Computed values

The (0 1 0) surface plane of Rb5H3Cl2 in C2/m, monoclinic (8.7 Å thin film) was studied in r2SCAN+D4 (remark: doubtful: the cells may differ in a second way, such as a distortion that only some of them made, so their differences needn't come from the stated change), where its γ_surf equals 0.3 J/m2.